DFT results

crystal, case, method, remark, result
isolated neutral Se–W atom pair, "head-on impact, CM-frame energies, lowest electronic state obtained", scalar-relativistic CCSD(T), "not checked against measurements; lacks spin-orbit coupling, which matters here", classical turning point at 1 eV 1.762 Å; classical turning point at 3 eV 1.708 Å; classical turning point at 10 eV 1.587 Å; classical turning point at 30 eV 1.405 Å; classical turning point at 100 eV 1.148 Å; classical turning point at 300 eV 0.907 Å
isolated neutral P–Nb atom pair, "head-on impact, CM-frame energies, lowest electronic state obtained", scalar-relativistic LDA, not checked against measurements, classical turning point at 1 eV 1.631 Å; classical turning point at 3 eV 1.581 Å; classical turning point at 10 eV 1.459 Å; classical turning point at 30 eV 1.265 Å; classical turning point at 100 eV 1.014 Å; classical turning point at 300 eV 0.768 Å
an isolated pair of neutral Zn and Au atoms, "lowest electronic state found, head-on collision, by centre-of-mass energy", scalar-relativistic PBE0, not checked against measurements, classical turning point at 1 eV 1.932 Å; classical turning point at 3 eV 1.818 Å; classical turning point at 10 eV 1.622 Å; classical turning point at 30 eV 1.401 Å; classical turning point at 100 eV 1.139 Å; classical turning point at 300 eV 0.898 Å
isolated neutral C–Sb atom pair, "head-on impact, CM-frame energies, lowest electronic state obtained", scalar-relativistic PBE0, not checked against measurements, classical turning point at 1 eV 1.491 Å; classical turning point at 3 eV 1.436 Å; classical turning point at 10 eV 1.310 Å; classical turning point at 30 eV 1.127 Å; classical turning point at 100 eV 0.867 Å; classical turning point at 300 eV 0.642 Å
an isolated pair of neutral Ni and Pt atoms, "lowest electronic state found, head-on collision, by centre-of-mass energy", scalar-relativistic MP2, "not checked against measurements; lacks spin-orbit coupling, which matters here; less sure, as one determinant describes the pair poorly", classical turning point at 1 eV 1.783 Å; classical turning point at 3 eV 1.698 Å
isolated neutral Sc–Y atom pair, "head-on impact, CM-frame energies, lowest electronic state obtained", scalar-relativistic LDA, not checked against measurements, classical turning point at 1 eV 1.829 Å; classical turning point at 3 eV 1.734 Å; classical turning point at 10 eV 1.557 Å; classical turning point at 30 eV 1.329 Å; classical turning point at 100 eV 1.053 Å; classical turning point at 300 eV 0.810 Å
an isolated pair of neutral Co and Kr atoms, "lowest electronic state found, head-on collision, by centre-of-mass energy", scalar-relativistic MP2, "not checked against measurements; less sure, as one determinant describes the pair poorly", classical turning point at 1 eV 2.066 Å; classical turning point at 3 eV 1.828 Å
isolated neutral O–Ga atom pair, "head-on impact, CM-frame energies, lowest electronic state obtained", scalar-relativistic CCSD(T), "not checked against measurements; less sure, as one determinant describes the pair poorly", classical turning point at 3000 eV 0.2505 Å
isolated neutral C–Cs atom pair, "head-on impact, CM-frame energies, lowest electronic state obtained", scalar-relativistic MP2, not checked against measurements, classical turning point at 1 eV 1.843 Å; classical turning point at 3 eV 1.669 Å; classical turning point at 10 eV 1.425 Å; classical turning point at 30 eV 1.189 Å; classical turning point at 100 eV 0.917 Å; classical turning point at 300 eV 0.663 Å
isolated neutral Mg–Lu atom pair, "head-on impact, CM-frame energies, lowest electronic state obtained", scalar-relativistic r2SCAN, not checked against measurements, classical turning point at 1000 eV 0.533 Å; classical turning point at 3000 eV 0.3676 Å
isolated neutral He–Ar atom pair, "head-on impact, CM-frame energies, lowest electronic state obtained", scalar-relativistic ωB97M-V, the same calculation in r2SCAN missed its lab check on noble gases' repulsion below 80 eV, classical turning point at 1 eV 1.873 Å; classical turning point at 3 eV 1.576 Å; classical turning point at 10 eV 1.223 Å; classical turning point at 30 eV 0.859 Å; classical turning point at 100 eV 0.547 Å; classical turning point at 300 eV 0.3588 Å
an isolated pair of neutral He and Cs atoms, "lowest electronic state found, head-on collision, by centre-of-mass energy", scalar-relativistic MP2, not checked against measurements, classical turning point at 1 eV 2.109 Å; classical turning point at 3 eV 1.769 Å; classical turning point at 10 eV 1.387 Å; classical turning point at 30 eV 1.033 Å; classical turning point at 100 eV 0.721 Å; classical turning point at 300 eV 0.4888 Å
isolated neutral Zn–Sr atom pair, "head-on impact, CM-frame energies, lowest electronic state obtained", scalar-relativistic PBE0, not checked against measurements, classical turning point at 1000 eV 0.605 Å; classical turning point at 3000 eV 0.4213 Å
isolated neutral Co–Y atom pair, "head-on impact, CM-frame energies, lowest electronic state obtained", scalar-relativistic Hartree-Fock, not checked against measurements, classical turning point at 10 eV 1.608 Å; classical turning point at 30 eV 1.271 Å; classical turning point at 100 eV 1.008 Å; classical turning point at 300 eV 0.799 Å; classical turning point at 1000 eV 0.592 Å; classical turning point at 3000 eV 0.4114 Å
isolated neutral Rh–Ta atom pair, "head-on impact, CM-frame energies, lowest electronic state obtained", scalar-relativistic MP2, "not checked against measurements; less sure, as one determinant describes the pair poorly", classical turning point at 1000 eV 0.716 Å
an isolated pair of neutral O atoms, "lowest electronic state found, head-on collision, by centre-of-mass energy", scalar-relativistic ωB97M-V, not checked against measurements, classical turning point at 3000 eV 0.1376 Å
an isolated pair of neutral O and Cu atoms, "lowest electronic state found, head-on collision, by centre-of-mass energy", scalar-relativistic MP2, not checked against measurements, classical turning point at 1 eV 1.312 Å; classical turning point at 3 eV 1.254 Å; classical turning point at 10 eV 1.138 Å; classical turning point at 30 eV 0.973 Å; classical turning point at 100 eV 0.751 Å; classical turning point at 300 eV 0.560 Å
an isolated pair of neutral Cr and Os atoms, "lowest electronic state found, head-on collision, by centre-of-mass energy", scalar-relativistic Hartree-Fock, not checked against measurements, classical turning point at 300 eV 0.848 Å; classical turning point at 1000 eV 0.638 Å; classical turning point at 3000 eV 0.4589 Å
neutral W atom interacting with a second neutral W atom in vacuum, "head-on impact, CM-frame energies, lowest electronic state obtained", scalar-relativistic r2SCAN, "not checked against measurements; lacks spin-orbit coupling, which matters here", classical turning point at 1 eV 1.696 Å; classical turning point at 3 eV 1.650 Å; classical turning point at 10 eV 1.544 Å; classical turning point at 30 eV 1.394 Å; classical turning point at 100 eV 1.184 Å
isolated neutral Sr–Pd atom pair, "head-on impact, CM-frame energies, lowest electronic state obtained", scalar-relativistic r2SCAN, not checked against measurements, classical turning point at 1 eV 1.832 Å; classical turning point at 3 eV 1.749 Å; classical turning point at 10 eV 1.588 Å; classical turning point at 30 eV 1.386 Å; classical turning point at 100 eV 1.134 Å; classical turning point at 300 eV 0.910 Å
isolated neutral Ga–Pd atom pair, "head-on impact, CM-frame energies, lowest electronic state obtained", scalar-relativistic Hartree-Fock, not checked against measurements, classical turning point at 1000 eV 0.621 Å; classical turning point at 3000 eV 0.4502 Å
isolated neutral Sr–Ru atom pair, "head-on impact, CM-frame energies, lowest electronic state obtained", scalar-relativistic r2SCAN, not checked against measurements, classical turning point at 1000 eV 0.660 Å; classical turning point at 3000 eV 0.4697 Å
an isolated pair of neutral Xe and Au atoms, "lowest electronic state found, head-on collision, by centre-of-mass energy", scalar-relativistic PBE0, not checked against measurements, classical turning point at 1000 eV 0.778 Å; classical turning point at 3000 eV 0.572 Å
isolated neutral Si–Ni atom pair, "head-on impact, CM-frame energies, lowest electronic state obtained", scalar-relativistic CCSD(T), not checked against measurements, classical turning point at 3000 eV 0.3039 Å
isolated neutral Rb–Pt atom pair, "head-on impact, CM-frame energies, lowest electronic state obtained", scalar-relativistic PBE0, not checked against measurements, classical turning point at 300 eV 0.949 Å; classical turning point at 1000 eV 0.707 Å; classical turning point at 3000 eV 0.518 Å
isolated neutral Sc–Nb atom pair, "head-on impact, CM-frame energies, lowest electronic state obtained", scalar-relativistic LDA, not checked against measurements, classical turning point at 1 eV 1.608 Å; classical turning point at 3 eV 1.553 Å; classical turning point at 10 eV 1.436 Å; classical turning point at 30 eV 1.264 Å; classical turning point at 100 eV 1.025 Å; classical turning point at 300 eV 0.802 Å
isolated neutral Ga–Xe atom pair, "head-on impact, CM-frame energies, lowest electronic state obtained", scalar-relativistic ωB97M-V, not checked against measurements, classical turning point at 1 eV 2.505 Å; classical turning point at 3 eV 2.174 Å; classical turning point at 10 eV 1.807 Å; classical turning point at 30 eV 1.486 Å; classical turning point at 100 eV 1.155 Å; classical turning point at 300 eV 0.901 Å
isolated neutral Ga–Te atom pair, "head-on impact, CM-frame energies, lowest electronic state obtained", scalar-relativistic Hartree-Fock, not checked against measurements, classical turning point at 1 eV 1.960 Å; classical turning point at 3 eV 1.851 Å; classical turning point at 10 eV 1.651 Å; classical turning point at 30 eV 1.409 Å; classical turning point at 100 eV 1.126 Å; classical turning point at 300 eV 0.893 Å
an isolated pair of neutral Fe and Pt atoms, "lowest electronic state found, head-on collision, by centre-of-mass energy", scalar-relativistic LDA, not checked against measurements, classical turning point at 300 eV 0.857 Å; classical turning point at 1000 eV 0.647 Å; classical turning point at 3000 eV 0.4709 Å
isolated neutral Zr–Bi atom pair, "head-on impact, CM-frame energies, lowest electronic state obtained", scalar-relativistic LDA, not checked against measurements, classical turning point at 300 eV 0.996 Å; classical turning point at 1000 eV 0.743 Å; classical turning point at 3000 eV 0.540 Å
isolated neutral B–Ti atom pair, "head-on impact, CM-frame energies, lowest electronic state obtained", scalar-relativistic ωB97M-V, not checked against measurements, classical turning point at 1000 eV 0.3065 Å; classical turning point at 3000 eV 0.1825 Å
an isolated pair of neutral Se and Ru atoms, "lowest electronic state found, head-on collision, by centre-of-mass energy", scalar-relativistic r2SCAN, not checked against measurements, classical turning point at 1000 eV 0.632 Å; classical turning point at 3000 eV 0.4571 Å